When Cd2Mg2O5SZn2 [C2] is calculated with DFT (PBEsol), the softest optical mode frequency at q = 0 (negative if unstable) is 76.10 cm^-1.

When Au2Cs4PSb [Amm2] is calculated with DFT (LDA), the average volume per atom is 34.3 Å³ per atom.

When K2PdPt2Te4 [Fmmm] is calculated with DFT (PBEsol), the average volume per atom is 30.0 Å³ per atom.

When MoNTi [P4/nmm] is calculated with r2SCAN+rVV10, the average volume per atom is 11.7 Å³ per atom.

When InGaAlN3 [P63mc] is calculated with DFT (r2SCAN), the lattice constant a is 3.266 angstrom, the unit-cell parameter c is 16.10 angstrom, the density is 5.660 g/cm3 and the mean nearest-neighbour (NN) spacing is 1.943 angstrom.

When CrNb5 [Cmmm] is calculated with DFT (LDA) (remark: doubtful: the average over energy may be far from the value at the Fermi level itself, and can even change the other way), the density of states N(E) averaged over approximately E_F ± 0.2 eV is 1.261 states/eV per atom.

When As2Fe [I4/mcm] is calculated with PET-OMat-S (machine-learned potential) (remark: without LO-TO splitting), the highest-frequency Γ mode without LO–TO splitting is 222 cm^-1.

When Sn2Ge3S2Se3 [R3m] is calculated with PET-MAD-S 1.6 (machine-learned potential) (remark: doubtful: the cell is unstable against strain in DFT), the bulk modulus K is 27 GPa.

When AgPtZr4 [P4/mmm] is calculated with DFT (r2SCAN), the ρ_0 × λ (∥ c) is 35.93 10⁻¹⁶ Ω m².

We ran DFT (LDA) on Ca2MgNi2 [Immm] and found that its density of states N(E) averaged over approximately E_F ± 0.2 eV is 0.488 states/eV per atom.

We ran DFT (r2SCAN) on MoN6W5 [P3m1] and found that its density of states N(E) averaged over approximately E_F ± 0.4 eV is 0.650 states/eV per atom.

We ran hybrid DFT (HSE06) on CsLaTe2 [R3m] (-2.4% uniaxial strain along [11-20]) and found that its calculated E_g is 2.23 eV.